| formula | method | remark | reaction energy relative to isolated adsorbed species, without coadsorbate interactions [eV] |
|---|---|---|---|
| RuOF4 + Zn → RuOF3 + ZnF reaction with all species adsorbed on Ru(0001) | rev-vdW-DF2 | this method puts whole depositions too far uphill | -0.53 |